r²SCAN predicts that delafossite cuprous aluminate (R3̄m) has an electrons per atom (filled shells, Cu 3d) of 9.6, a band centre from the valence band top (filled shells, Cu 3d) of -1.71 eV, an electrons per atom (filled shells, Al 3p) of 0.7, a band centre from the valence band top (filled shells, Al 3p) of -5.98 eV, an electrons per atom (filled shells, O 2p) of 5.2 and a band centre from the valence band top (filled shells, O 2p) of -5.15 eV. r²SCAN predicts that trinickel phosphide (Ni₃P) (I4̄) has a unscreened plasma energy of free electrons of 2.69 eV, a least unscreened plasma energy over polarisations of 2.17 eV, a lowest plasmon of 21.23 eV, a plasmonic quality −ε1/ε2 at 633 nm of 0.07, a sunlight absorbed by an opaque piece of 43 % and a daylight through a 10 nm film of 26 %. HSE gives Ba₈As₅Cl (I4̄) a calculated band gap of 1.66 eV. r2SCAN+rVV10 shifted to the HSE06 gap gives RbGeVSe₃ (P2₁/m) a calculated onset above band gap of 0.16 eV, an onset of direct absorption at 10 per μm of 1.43 eV, a direct absorption at 589 nm of 23 per μm and an efficiency of an ideal solar cell 0.5 μm thick by direct absorption of 0.2 %.